Calculated properties

Compound  System  Functional  Remark  Rise of the departing fragment at a time of 13.28 fs [Å]  Rise of the departing fragment at a time of 24.21 fs [Å]  Rise of the departing fragment at a time of 37.84 fs [Å]  Rise of the departing fragment at a time of 51.91 fs [Å]  Rise of the departing fragment at a time of 67.86 fs [Å]  Rise of the departing fragment at a time of 85.69 fs [Å]
bare a-HfO2 modified by 2:1 F-for-O replacement (0.8/nm²)  recoil ejection of HfF from the surface, collective outward surface-normal recoil of 20.49 eV on HfF with its co-shared ligands, 5 Hf-O and 1 F-Hf substrate bonds, Hf 1.08 Å below the highest atom, 1.19 nm² cell, 0 K, one trajectory, ejecta = kicked atoms and ligands that came along, less those that separated  r2SCAN molecular dynamics  a learned potential made the glass  0.58  1.02  1.53  2.02  2.52  3.02